First-principles data

* Hf2Sn2S3Se5 (Pm): r2SCAN+D3(BJ) formation energy from the elements -1.0 eV atom⁻¹
* Zr, (0001)-cut slab, around 8 angstroms thick, outermost zirconium swapped out for iron: DFT-PBE net magnetization 1.0 μB per atom
* antifluorite K2Se(111) surface, slab thickness = 17.2 Å: DFT (r2SCAN) electron affinity 0.8 eV
* CaGa2 (P6_3/mmc), neutral calcium vacancy, 24-atom simulation cell, Ga-rich chemical potentials: PBE+D3(BJ) (remark: doubtful: it includes the strain energy of another functional's geometry) energy of formation 0.8 eV
* PdZnAl4 (I222), gallium dopant on a zinc site, -1.2% biaxial strain in the (100) plane, 1/4 doping: PET-OMAD-S (machine-learned potential) energy of substitution 0.1 eV
* HfTiO4(100) surface (I-4m2), slab thickness = 5.8 Å: DFT (LDA) calculated bandgap energy 2.6 eV [measured: HfTiO4 (orthorhombic, Pbcn): optical gap 3.42 eV (film, as deposited, indirect allowed transition, XPS Hf:Ti 0.48:0.52, optical absorption)]
* Ti, (10-10)-cut slab, around 13 angstroms thick, outermost titanium swapped out for aluminum: DFT-PBE electronic DOS in a window of about ±0.2 eV centered on the Fermi energy 0.973 states/eV per atom
* SbIn2As3 (P-6m2): WC electronic DOS in a window of about ±0.4 eV centered on the Fermi energy 0.391 states/eV per atom
* SnGeO4 (Cmmm), (100) surface, 16.3 Å film: DFT-PBE specific surface energy 1.0 J m⁻²
* L10 AuAg(110) surface (P4/mmm), slab thickness = 6.2 Å: PW91 calculated bandgap energy 0.0 eV
* NiAs-type ScTe, sulfur dopant on a tellurium site, +1% equibiaxial strain parallel to (0001), S doping level 5.56%: DFT-PBEsol electronic DOS in a window of about ±0.4 eV centered on the Fermi energy 0.738 states/eV per atom
* TiGe2O6(001) surface (C2), slab thickness = 11.7 Å: revTPSS electron affinity 4.0 eV